Calculated properties

| formula | symmetry | system | method | remark | result |
|---|---|---|---|---|---|
| NdSr₂O₃ | Immm | - | r2SCAN+rVV10 | - | D_calc 6.20 g/cm3; energy relative to competing phases 54 meV atom⁻¹; N(EF) 0.24 per eV per atom |
| Be₂Ti₅B₈ | Cmmm | - | phonons alone in r2SCAN, at 300 K | - | r2SCAN electron mean free path at 300 K, including any spin-orbit correction 14.1 nm; phonon contribution to the electrical resistivity at 300 K 11.53 uOhm cm |
| Sn₃Os₄Ru₄W₁₂Ta₄Ti₃ | Amm2 | - | r²SCAN | - | formation enthalpy -0.28 eV/atom |
| BiInS2 | P21/m | (11-1) surface | r2SCAN+rVV10 | - | E_vac − EF 4.54 eV |
| ZrHfO | P31m | - | r²SCAN | - | compression modulus 177 GPa |
| Hf₃B₃N | R-3m | - | r²SCAN | - | shear modulus 197 GPa; Young's modulus 465 GPa |
| In₄Pt₂Y₅ | Pbam | - | r²SCAN | - | D_calc 8.00 g/cm3; energy relative to competing phases -5 meV atom⁻¹; cohesive energy of the solid 4.72 eV/atom; N(EF) 0.54 per eV per atom |
| cubic BAs | F-43m | reaction: release_As | the RPA on a reaction (on r2SCAN's orbitals, with some energies from r2SCAN) | from its rivals | RPA reaction energy for release of solid As 0.13 eV per As atom |